Computed values

HISS gives interstitial O near the interface of amorphous La2O3 on amorphous SiO2 (4.4 Å into the amorphous La2O3 from interface 1, bonded to 2 La + 1 Si at charge +2, bonded to 2 La + 1 Si at charge -2) (remark: one site in one model; shallow levels aren't counted; includes a wider rearrangement of the stack; the defect moves or rebonds away from this site; its depth differs with its charge) a stable charge state at the VBM of amorphous La2O3 of 2 e and a most stable charge state when E_F lies at the CBM of a-La2O3 of -2 e.

r²SCAN gives interstitial hydrogen near the interface between amorphous La2O3 and the underlying amorphous HfO2 (1.2 Å into the amorphous La2O3 from interface 1, bonded to 1 O at charge +1, bonded to 3 La at charge -1) (remark: one site in one model; shallow levels aren't counted; includes a wider rearrangement of the stack) a stable charge state at the VBM of amorphous La2O3 of 1 e and a most stable charge state when E_F lies at the CBM of a-La2O3 of -1 e.